{"compound": "rhombohedral Be₂Zn₅Se₂Te₅", "space_group": "R3m, rhombohedral", "method": "r2SCAN", "electron effective mass m* [m_0]": 0.18}
{"compound": "orthorhombic Ti₃Sn", "system": "-4.5% biaxial strain in (001), no Poisson relaxation", "method": "AM05", "density of states N(E) averaged over approximately E_F ± 0.2 eV [states/eV per atom]": 0.862, "E_strain [meV atom⁻¹]": 75.45, "mean in-plane stress (negative in compression) [GPa]": -16.66}
{"compound": "trigonal BaFeCoO₆", "space_group": "P312, trigonal", "system": "P = 1.5 GPa", "method": "HSE06", "C44 [GPa]": 37.91, "largest local spin magnetic moment μ_spin [μB]": 2.622, "Poisson's ratio (Voigt–Reuss–Hill average)": 0.324, "polycrystalline P-wave velocity [km/s]": 5.900, "transverse sound velocity v_t of the polycrystalline aggregate [km/s]": 3.014, "θ_D from elastic constants [K]": 427.1}
{"compound": "orthorhombic gallium vanadate (GaVO₄)", "space_group": "Pnc2, orthorhombic", "method": "r2SCAN", "formation energy per atom [eV atom⁻¹]": -2.29}